formula & symmetry & system & theory & result \\
\hline
stannite-type copper magnesium tin selenide & - & - & HSE06 with spin–orbit coupling & undoped Seebeck coefficient (600 K) -508 μV/K; undoped Seebeck coefficient (900 K) -320 μV/K \\
Cd3BeS4 & I-42m, no. 121 & migration of the Be vacancy, ion charge: 2, path: the easiest & HSE06 on a learned potential's paths & migration barrier by its own sites alone 1.85 eV \\
Ba8Ag3Au2 & Cmmm, no. 65 & - & r2SCAN meta-GGA & field gradient Vzz (Au) 5.14 ×10²¹ V/m²; field gradient's asymmetry (Au) 0.66; quadrupole coupling size (Au) 68.0 MHz; highest NQR line (Au) 36.3 MHz \\
BeTe & F-43m & - & r2SCAN meta-GGA & largest Pockels coefficient 0.09 pm/V; largest n3r 1.62 pm/V; largest n3r over the permittivity along the field 0.20 pm/V \\
CrNiPt6 & P4/mmm & - & r2SCAN with spin–orbit coupling & magnetic anisotropy constant 0.99 MJ/m³; magnetic anisotropy energy 0.36 meV per magnetic atom \\
Y6Ir2AuTe3 & C2/m, no. 12 & - & r2SCAN+rVV10 & quadrupole coupling size (Au) 295 MHz; highest NQR line (Au) 147 MHz \\
BaCaSnSb2 & Cmc2_1, no. 36 & - & r2SCAN+rVV10 & rms displacement along one axis at 298 K (Ba) 0.123 Å; rms displacement along one axis at 298 K (Ca) 0.166 Å; rms displacement along one axis at 298 K (Sn) 0.140 Å; rms displacement along one axis at 298 K (Sb) 0.137 Å \\
Aurivillius-phase Bi2W2O9 & Pbcn, no. 60 & Bi interstitial, in the growth limit that most favours this defect & r2SCAN with HSE06 band edges & formation energy with Fermi level at valence band top (charge +1) -1.27 eV \\